Interstitial P in cubic Y2O3 (space group Ia-3) was studied in HSE (remark: a lower state may be missing; an unsure finite-size correction; the host's gap may be too narrow; this method missed its lab check), where its (5+/3+) defect level above the top of the valence band equals 2.29 eV and its (5+/3+) defect level below the bottom of the conduction band equals 3.37 eV.
Within r²SCAN, tungsten on the hafnium site (W(Hf)) in hafnium zirconate (HfZrO4) (space group Pc, No. 7) (alloy with ordered site occupancies, energetically preferred defect structure taken separately for each charge) (remark: not checked against measurements) is found to have a (2+/1+) defect level above the top of the valence band of 2.46 eV, a pressure coefficient of the (+2/+1) charge transition level with respect to the valence band edge of -2 meV/GPa and a pressure coefficient of E_C − ε(+2/+1) of 15 meV/GPa.
V_Se in free-standing monolayer 2H-MoSe2 was studied in dielectric-dependent range-separated hybrid r2SCAN (remark: such values missed their lab check), where its (1+/0) defect level above the top of the valence band equals -0.01 eV, its (1+/0) defect level below the bottom of the conduction band equals 2.44 eV, its (+1/0) transition level referenced to vacuum equals -5.99 eV, its (0/1−) defect level above the top of the valence band equals 1.74 eV, its (0/1−) defect level below the bottom of the conduction band equals 0.70 eV and its (0/-1) transition level referenced to vacuum equals -4.25 eV.
Within DD-r2SCAN, N on O's site next to a vacancy of Ga in beta-Ga2O3 (space group C2/m) (in its lowest form at each charge) (remark: its two charges lie on unlike sites or axes; not checked against measurements) is found to have a (4+/3+) defect level above the top of the valence band of 2.18 eV, a pressure coefficient of the (+4/+3) charge transition level with respect to the valence band edge of -30 meV/GPa and a pressure coefficient of E_C − ε(+4/+3) of 75 meV/GPa.
The rhenium interstitial (Re(i)) in c-elemental silicon (N↑ − N↓ equivalent to 0 μB at q = +1 and 1 μB at q = 0) was studied in HISS (remark: this method missed its lab check), where its (1+/0) defect level above the top of the valence band equals 1.01 eV and its (1+/0) defect level below the bottom of the conduction band equals 0.41 eV. Experiment gives Si (Fd-3m) a defect level below the conduction band of 0.35 eV (for Re, donor, probably interstitial).
Within HSE, carbon on the oxygen site (C(O)) in baddeleyite-type hafnium(IV) oxide (O site surrounded by 4 Hf atoms averaging 2.20 Å away, m_tot(q = -1) = 1 μB, m_tot(q = -2) = 0 μB) (remark: one charge is never the lowest (negative U)) is found to have a (1−/2−) defect level above the top of the valence band of 2.98 eV and a (1−/2−) defect level below the bottom of the conduction band of 2.74 eV.
Within G₀W₀@r2SCAN + r2SCAN relaxation energies, iridium on the indium site (Ir(In)) in IGZO (ZnInGaO4) (space group R3m, No. 160) (remark: spin-orbit coupling matters here, and is left out; less sure for a partly filled d or f shell; the host's gap may be too narrow; a doubtful quasiparticle; not converged with the cell's size; not checked against measurements) is found to have a (1+/0) defect level above the top of the valence band of 2.33 eV.
Ce on Zr's site in ZrO2 (space group P42/nmc) was studied in HSE (remark: less sure for a partly filled d or f shell; the host's gap may be too narrow; not checked against measurements), where its (0/1−) defect level above the top of the valence band equals 3.69 eV and its (0/1−) defect level below the bottom of the conduction band equals 2.04 eV.
the in-layer Ni interstitial defect in free-standing ML 1T-PtSe2 was studied in r2SCAN+rVV10 (remark: the same atoms are lower as another defect; such values missed their lab check), where its (1+/0) defect level above the top of the valence band equals 0.05 eV, its (1+/0) defect level below the bottom of the conduction band equals 1.53 eV and its (+1/0) transition level referenced to vacuum equals -5.90 eV.
N on As's site in cubic BAs (space group F-43m) was studied in DD-RSH-CAM (remark: a charge may not be stable), where its (0/1−) defect level above the top of the valence band equals 1.73 eV and its (0/1−) defect level below the bottom of the conduction band equals 0.06 eV.
Within HSE, strontium on the tin site (Sr(Sn)) in inverse spinel dizinc stannate (space group P4_122, No. 91) (remark: a charge may not be stable; the host's gap may be too narrow) is found to have a (0/1−) defect level above the top of the valence band of 1.32 eV, a (0/1−) defect level below the bottom of the conduction band of 2.01 eV, a (1−/2−) defect level above the top of the valence band of 1.40 eV and a (1−/2−) defect level below the bottom of the conduction band of 1.93 eV.
an interstitial La atom in organosilicate glass (SiCOH) with 25% CH2 bridges (ensemble mean over amorphous models, lowest-energy site in each) was studied in HSE06 on r2SCAN geometries (remark: not checked against measurements; the glass is a bond-switching model), where its (3+/2+) defect level above the top of the valence band equals 2.19 eV, its (2+/1+) defect level above the top of the valence band equals 2.28 eV and its (1+/0) defect level above the top of the valence band equals 5.02 eV.